| Crystal | Symmetry | System | Functional | Remark | Result |
|---|---|---|---|---|---|
| InGaZnO4 | P2/m, #10 | complex formed by substitutional lithium on the zinc site and substitutional nitrogen on the oxygen site (Li_Zn–N_O), Ga and Zn ordered in rows, charge +3, C1 symmetry, local vibrational mode: the 2nd highest of 3 found about its light atoms, an asymmetric O-N-O stretch | PBEsol at r²SCAN's lattice | its lab check passed, but had no case like this; further local modes may be missing | harmonic frequency 871 cm-1 |
| W adatom defect in free-standing monolayer MoSe2 (2H phase) | - | - | HSE | the same atoms are lower as another defect; the spin is unsure; may be a broken-symmetry spin state; such sites, shapes and spins missed their lab check | μ_spin, net, at charge 0 0.0 μB |
| Al3Ti | I4/mmm, #139 | (101) facet, outer planes as cut: Al/Al/Ti/Al at depths of 0.0/0.9/1.8/2.6 Å, axes: 3.8 × 3.8 × 8.6 Å | RPBE//rev-vdW-DF2 | not checked against measurements | vacuum work function 3.91 eV |
| sapphire (Al2O3) | - | substitutional lanthanum on the aluminum site (La_Al), spin-1 center in the +2 charge state, symmetry close to C1 | DD-PBE0 on HSE06 geometries | - | sum of Al atomic spin populations -0.04 electrons; sum of La atomic spin populations 0.04 electrons; sum of O atomic spin populations 1.99 electrons |
| MoF6* → MoF5* + F* on H-precovered, Si-terminated tetragonal MoSi2(112) (7.3 H/nm²) | - | slab area 1.24 × 10⁻¹⁴ cm² per cell | RPBE//rev-vdW-DF2 | the surface itself rearranges; the layer rearranges into a higher form than its reference, and a lower one may exist; the saddle is mainly another motion than the bond's breaking; the clean surface's value is doubtful | difference in gas-referenced transition-state energy between the covered and clean surfaces (covered − clean) 0.69 eV |
| aqueous equilibrium [NbO(OH)4(H2O)]⁻ + C3H4O4 ⇌ [NbO(C3H2O4)(OH)2(H2O)]⁻ + 2 H2O | - | ligand, in any protonation state: malonate | ωB97M-V/SMD//B3LYP-D4 with no outer waters | not checked against measurements, and ωB97M-V/SMD's mean absolute error on binding constants is 8.1 log units | log K at 25 °C 13.1; standard molar Gibbs energy of reaction at 25 °C -74.6 kJ/mol |
| single gas-phase pair of neutral V and Os atoms | - | most stable electronic state found | scalar-relativistic r²SCAN | - | energy gap between the two lowest electronic configurations found at 1.3 Å 0.21 eV; energy gap between the two lowest electronic configurations found at 1.4 Å 0.50 eV; energy gap between the two lowest electronic configurations found at 1.5 Å 0.30 eV; energy gap between the two lowest electronic configurations found at 1.6 Å 0.17 eV; energy gap between the two lowest electronic configurations found at 1.8 Å 0.06 eV |
| bare bixbyite-type In2O3(111) | - | reaction In* + NbF5(g) → [1 Nb in In's place, with 2 F adsorbed]* + InF3(g) at a top In atom (originally bonded to 5 O), periodic surface cell, 1.78 nm² in area | HSE06-D3(BJ)//r²SCAN+rVV10 | not checked against measurements | conversion reaction energy 0.27 eV |
| 5-atom Pd cluster on the Ru(0001) surface | - | energetically preferred flat adsorption geometry | r²SCAN+rVV10 | - | shortest Pd-Pd internuclear distance in the cluster 2.73 Å; shortest distance to a surface Ru atom 2.61 Å; net atomic charge summed over the cluster, Bader method -0.74 e; Hirshfeld-partitioned net spin moment on the supported cluster 0.0 μB; adhesion energy relative to the free cluster frozen in its supported geometry (positive = bound) 14.23 eV |
| clean Si(001)-2×1 | - | reaction Si3H8(g) → SiH(SiH3)2* + H* (dissociative adsorption; SiH(SiH3)2 goes to the Ge atom and H to the Si atom) at neighbouring atoms of two dimers in one row (bare Si and bare Ge), 2.36 nm² cell | RPBE//r²SCAN+rVV10 | r2SCAN+rVV10 missed its lab check on barriers; a state with two lone dangling bonds may have a lower, spin-polarized form | activation energy from the adsorbed state 0.36 eV; transition state energy with respect to the isolated reactants 0.57 eV; ΔE‡_rev 1.43 eV; effective energy barrier (largest climb from any state to any later state on the path) 0.57 eV |
| β-phase Si3N4 (0001) surface with areal densities of 6.0 NH2/nm² and 6.0 NH/nm² | - | band of the antisymmetric Mo-F stretch of F bonded to Mo (mixed with the wag of NH2 bonded to Si; motion of the slab's own bonds; 5 modes per cell) at the reacting site before the step N-MoF5* + N2H4 → N-MoF4(NHNH2)* + HF (earlier: MoF6 binds at N-H and loses F as HF; one surface proton had also moved), computational cell 1.5 nm² in area | r²SCAN+rVV10 | not checked against measurements; less sure, as it couples to atoms that were held | infrared intensity per cell for polarization perpendicular to the surface 70 km/mol |
| SiO2 | P3121, #152 | low-quartz structure, uniaxial strain ⊥ (10-10), laterally clamped | r²SCAN | - | interatomic distance of the most elongated Si-O neighbor pair at 24% strain in tension 1.713 Å; interatomic distance of the most elongated Si-O neighbor pair at 27% strain in tension 1.734 Å; interatomic distance of the most elongated Si-O neighbor pair at 30% strain in tension 1.758 Å; interatomic distance of the most elongated Si-O neighbor pair at 33% strain in tension 1.783 Å; interatomic distance of the most elongated Si-O neighbor pair at 36% strain in tension 1.811 Å; interatomic distance of the most elongated Si-O neighbor pair at 36.8% strain in tension 1.853 Å |
| clean Ir(111) | - | In atom (in CH3In; bonded to C, and to 3 Ir of the surface) of reacted InMe3 (split into CH3In (on Ir) and 2 × CH3 (on Ir)), coverage = 0.98/nm2 | r²SCAN ΔSCF on r²SCAN+rVV10 geometries | not checked against measurements; other products may be lower | core-level In 3d5/2 binding-energy shift (relative to In bonded to 3 C in gaseous InMe3, after adding the adsorbate-free surface's work function) -1.15 eV; initial-state part of the In 3d5/2 shift (relative to In bonded to 3 C in gaseous InMe3, after adding the adsorbate-free surface's work function) 1.91 eV; final-state (screening) part of the In 3d5/2 shift (relative to In bonded to 3 C in gaseous InMe3, after adding the adsorbate-free surface's work function) -3.06 eV |
| aqueous conversion of [Mn(NH2OH)2(H2O)4]²⁺ (octahedral, sextet, ligand bound by 1 O on N and 1 amine N, protonated at O on N and amine N) to [Mn(NH2OH)2(H2O)4]²⁺ (octahedral, sextet, ligand bound by 2 O on N, protonated at amine N ×2) | - | ligand, in any protonation state: hydroxylamine | r²SCAN-D4/SMD//B3LYP-D4 with no outer waters | not checked against measurements | standard free energy change ΔG° at 25 °C 7.4 kJ/mol |
| gas-phase reaction SiH3(NEt2) + HF → SiH2F(NEt2) + H2 | - | - | r²SCAN-D4//PBE0-D3(BJ) | - | ΔH_298K for the reaction -150.4 kJ/mol |
| ZrN | Fm-3m, #225 | substitutional ruthenium on the zirconium site (Ru_Zr), chemical-potential range limited by precipitation of the pure elements or by vacancies forming spontaneously, without other compounds as competing phases | optB86b-vdW on r²SCAN geometries | not checked against measurements | dissolution energy of Ru from bulk Ru (Zr-rich) 4.69 eV; dissolution energy of Ru from bulk Ru (N-rich) 1.88 eV |